Relaxed structures from a DFT study of P on Si's site next to interstitial H in SiO2 (P3221)

They can include metastable forms and reference structures, such as a clean host or a free molecule. Learned potentials proposed many of the starting structures, and made any amorphous part.

A periodic cell (HO96PSi47, charge -1, net moment 1 μB), relaxed in HSE06:
145
Lattice="-12.2981 4.2602 0 -2.4596 -12.7805 0 7.3788 4.2602 10.8321" pbc="T T T"
Si -6.227 -10.514 0.038
Si -3.679 -6.235 0.001
Si -6.068 -1.965 0.005
Si -1.148 -1.996 0.02
O -10.647 -6.424 0.204
Si -8.853 -6.317 0.156
P -13.416 -6.508 0.274
O -7.129 -6.17 0.426
O -2.615 -11.013 0.627
O -2.196 -6.035 0.609
O -4.608 -1.739 0.649
O -9.542 -1.7 0.685
O -12 2.537 0.669
O -7.117 2.461 0.698
O -4.913 -10.089 0.858
O -12.02 -2.491 1.056
O -4.737 1.57 1.116
O -9.565 1.65 1.093
O -4.674 -6.708 1.159
O -2.156 -2.516 1.165
O -7.078 -2.428 1.171
O -12.654 -6.826 1.519
Si -3.772 -10.756 1.749
Si -6.215 -6.505 1.678
Si -1.153 -6.505 1.742
Si -10.74 -6.689 1.822
O -9.05 -6.714 1.783
Si -8.544 -2.263 1.82
Si -3.619 -2.281 1.798
Si -6.116 1.946 1.848
Si -10.959 2.027 1.795
O -1.655 -7.884 2.4
O -9.066 -3.651 2.414
O -4.164 -3.66 2.404
O -1.722 0.607 2.381
O -6.553 -7.872 2.479
O 0.785 -3.575 2.479
O -6.677 0.598 2.513
O -11.022 -8.064 2.72
O -11.008 -5.397 2.84
O -6.144 -5.327 2.816
O -3.342 -9.772 2.925
O -1.052 -5.391 2.899
O 1.535 -1.068 2.876
O -8.49 -1.197 3.034
O -3.523 -1.194 2.987
O -5.915 3.061 2.981
Si -10.015 -4.349 3.523
Si -5.134 -4.308 3.523
Si -2.513 -8.56 3.581
Si -7.472 -8.538 3.604
Si -0.125 -4.28 3.599
Si -2.574 -0.05 3.594
Si -9.792 4.245 3.634
Si -7.57 -0.051 3.679
O -10.907 -3.198 4.245
O 1.551 1.152 4.215
O -3.525 -7.506 4.251
O -5.977 -3.15 4.268
O -1.085 -3.197 4.296
O -3.497 1.062 4.287
O -8.396 -7.53 4.44
O -8.514 1.058 4.356
O -4.182 -5.005 4.626
O -1.553 -9.136 4.732
O -9.072 -4.985 4.674
O 0.839 -4.938 4.707
O -1.564 -0.663 4.691
O -4.004 3.588 4.698
O -6.589 -0.66 4.804
O -9.166 3.53 4.941
Si -3.619 -6.324 5.344
Si -8.505 -6.28 5.428
Si 1.335 -6.319 5.373
Si -6.042 -2.038 5.428
Si -1.105 -2.032 5.409
Si -3.554 2.228 5.402
Si 1.418 2.256 5.369
Si -8.576 2.169 5.524
O -2.158 -6.047 5.967
O -9.511 -1.822 6.035
O 0.356 -1.834 6.042
O -7.055 -5.927 6.055
O -4.593 -1.773 6.069
O -2.101 2.444 6.052
O -7.097 2.465 6.087
O 2.839 2.534 6.067
O 0.31 -6.728 6.549
O 0.378 1.756 6.501
O -4.607 -6.735 6.553
O -7.041 -2.523 6.602
O -2.129 -2.458 6.573
O -4.598 1.787 6.55
O 2.765 -2.628 6.711
O -7.012 6.094 6.66
Si -1.158 -6.485 7.162
Si -6.048 -6.434 7.204
Si -8.507 -2.263 7.213
Si -3.564 -2.185 7.245
Si -6.037 2.031 7.214
Si -1.061 1.969 7.19
Si 1.294 -2.269 7.286
Si 3.811 2.056 7.255
O -1.635 -7.874 7.824
O -9 -3.627 7.906
O -4.077 -3.55 7.929
O -1.543 0.605 7.869
O -6.556 0.666 7.893
O 3.289 0.688 7.909
O -4.116 4.981 7.87
O 0.686 -3.554 8.021
O 3.848 -5.364 8.337
O -1.163 -5.348 8.293
O -3.484 -1.022 8.335
O 1.39 -1.046 8.319
O -0.993 3.11 8.331
O -5.95 3.172 8.348
O -5.945 -5.298 8.352
O 3.834 3.193 8.403
Si -7.568 0.07 8.994
Si 2.312 0.052 9.025
Si -5.029 4.309 9.013
Si -0.09 4.264 8.982
Si 2.34 -8.484 9.056
Si -4.962 -4.24 9.062
Si -0.334 -4.208 9.096
Si -2.479 0.016 9.064
O -3.429 1.206 9.624
O -1.049 5.381 9.626
O 1.459 -7.31 9.697
O 3.763 -3.085 9.65
O 1.377 1.188 9.672
O -5.98 5.415 9.689
O -1.346 -3.193 9.765
O -5.9 -3.126 9.824
H -6.703 -0.49 10.066
O -4.111 -4.946 10.203
O 0.551 -4.927 10.237
O -1.542 -0.568 10.21
O 3.236 -0.581 10.182
O 5.703 3.639 10.214
O -4.086 3.68 10.156
O 0.834 3.678 10.167
Si -3.573 2.291 10.795
Si -1.146 6.449 10.825

A periodic cell (HO96PSi47, charge -2), relaxed in HSE06:
145
Lattice="-12.2981 4.2602 0 -2.4596 -12.7805 0 7.3788 4.2602 10.8321" pbc="T T T"
Si -6.064 -10.505 0.032
Si -3.581 -6.278 0.048
Si -8.513 -6.214 0.063
Si -8.53 2.213 0.058
O -11.946 2.524 0.543
O -9.51 -1.841 0.595
O -4.545 -1.806 0.573
O -4.607 -10.205 0.665
O -11.996 -5.992 0.651
O -7.074 -5.951 0.733
O -7.064 2.475 0.669
O -2.181 -5.967 0.771
O -7 -2.539 1.016
O -2.111 -2.518 1.13
O -12.016 -2.422 1.146
O -2.152 -10.971 1.171
O -9.544 -6.759 1.177
O -4.629 -6.791 1.165
O -4.584 1.845 1.239
O -9.524 1.817 1.254
Si -8.445 -2.357 1.699
Si -3.597 -10.699 1.822
Si -10.991 -6.482 1.824
Si -6.052 -6.501 1.849
Si -3.56 -2.251 1.775
Si -11.034 2.018 1.785
Si -6.06 2.012 1.84
Si -1.106 -6.409 1.919
O -8.809 -3.834 2.231
O 0.671 -3.597 2.346
O -6.615 -7.876 2.474
O -11.551 -7.849 2.464
O -1.594 -7.837 2.511
O -4.111 -3.591 2.475
O -6.538 0.611 2.453
O -1.649 0.706 2.478
O -8.33 -1.234 2.846
O -3.518 -1.071 2.875
O 1.285 -1.076 2.904
O -3.498 -9.569 2.967
O -10.848 -5.361 2.96
O -5.896 -5.418 3.027
O -6.031 3.136 2.999
O -1.009 -5.332 3.087
Si -9.808 -4.208 3.466
Si -7.547 -8.506 3.629
Si -7.512 -0.059 3.557
Si -2.623 0.059 3.589
Si -10.035 4.255 3.586
Si -2.533 -8.467 3.65
Si -4.99 -4.246 3.658
Si -0.112 -4.091 3.725
O -10.504 -2.865 3.867
O -1.248 -2.908 4.048
O -8.459 1.08 4.177
O -3.592 1.204 4.185
O -8.487 -7.387 4.285
O -3.453 -7.338 4.325
O -5.968 -3.151 4.314
O 1.336 1.113 4.277
O -8.915 -4.856 4.661
O -6.594 -0.644 4.744
O -9.099 3.565 4.698
O -1.644 -9.168 4.795
O -4.03 -4.84 4.805
O -1.781 -0.519 4.828
O -4.145 3.668 4.789
O 0.791 -4.219 4.962
Si -1.233 -1.965 5.345
Si -8.603 2.175 5.347
Si -8.498 -6.21 5.39
Si 1.277 2.22 5.442
Si -3.653 2.262 5.396
P 1.054 -6.802 5.484
Si -3.49 -6.206 5.48
Si -6.156 -2.02 5.45
H 1.382 -8.136 5.872
O -7.028 -6.027 6.028
O -9.79 -1.876 6.025
O -7.159 2.457 6.028
O -2.057 -5.963 6.139
O 0.177 -1.669 6.075
O 2.723 2.389 6.105
O -2.216 2.478 6.083
O -4.744 -1.753 6.178
O 2.689 -2.564 6.497
O -7.254 -2.478 6.523
O -2.25 -2.511 6.49
O -4.683 1.729 6.512
O -4.56 -6.707 6.594
O 0.241 1.75 6.582
O -7.05 6.14 6.568
Si 1.22 -2.326 7.117
Si -6.036 -6.524 7.195
Si -3.651 -2.29 7.23
Si -8.737 -2.243 7.154
Si -6.13 1.983 7.17
Si -1.206 1.974 7.238
Si 3.79 1.988 7.237
O 0.401 -6.654 7.286
Si -1.147 -6.439 7.414
O -6.631 0.612 7.836
O -4.109 4.862 7.805
O 3.201 -7.877 7.922
O -1.888 -7.816 7.878
O -4.152 -3.679 7.872
O 0.668 -3.626 7.87
O -1.728 0.594 7.873
O 3.394 0.553 7.86
O 3.727 -5.344 8.295
O 1.444 -1.186 8.28
O -5.995 3.115 8.314
O -6.011 -5.437 8.387
O -3.52 -1.216 8.43
O -1.132 3.066 8.42
O 3.797 3.094 8.409
O -1.354 -5.288 8.563
Si 2.273 -8.536 9.047
Si -5.054 -4.321 9.041
Si -0.216 -4.259 9.048
Si 2.38 -0.078 8.953
Si -7.566 -0.038 8.979
Si -5.032 4.229 8.969
Si -2.625 -0.036 9.054
Si -0.201 4.225 9.051
O 1.47 1.112 9.552
O -5.964 5.348 9.645
O -5.972 -3.203 9.736
O 3.907 -3.146 9.736
O -3.596 1.076 9.692
O 1.379 -7.477 9.848
O -1.029 -3.06 9.752
O -1.149 5.258 9.838
O 0.776 -4.916 10.148
O -6.597 -0.713 10.077
O -4.072 3.598 10.094
O 0.864 3.601 10.092
O 5.723 3.583 10.137
O -4.102 -4.959 10.167
O 3.252 -0.677 10.175
O -1.662 -0.591 10.22
Si 1.397 2.222 10.719
Si -6.058 -2.024 10.825
Si -3.609 2.237 10.821
Si 6.264 2.227 10.788
